Computed values

formula & system & method & remark & result \\
\hline
amorphous HfO₂ film surface with an areal OH density of 6.7/nm² & reaction [C3H3N2]H* + Hf(NMe2)4 → [C3H3N2]Hf(NMe2)3* + HNMe2 (Hf(NMe2)4 = tetrakis(dimethylamido)hafnium) at a full inhibitor layer of imidazole (bound by imidazole + OH* → C3H3N2* + H2O; 3.3 per nm²), less one molecule per cell,, simulation cell cross-section 1.19 nm² & r2SCAN+rVV10 & an unconfirmed saddle; one patch of a glass that a learned potential made; other bonds change too & TS H···N distance, shorter reacting contact 1.16 Å; d_long(H-N) of the reacting pairs at the TS 1.48 Å; TS Hf···N distance, shorter reacting contact 2.22 Å; d_long(Hf-N) of the reacting pairs at the TS 3.67 Å \\
clean TiN(100) & reaction C8H17S* + H2 → OctSH + H* at a full inhibitor layer of 1-octanethiol (bound by OctSH → C8H17S* + ½ H2; 5.6 per nm²), A = 1.78 nm², P = 10 Pa & transition-state theory on r2SCAN+rVV10 & this method missed its lab check on layers' densities and losses; a higher saddle may lie on the way & log10 of the reverse rate constant in s⁻¹ at 250 °C 12.4; decadic logarithm of the reaction probability per incident molecule at 250 °C -18.4 \\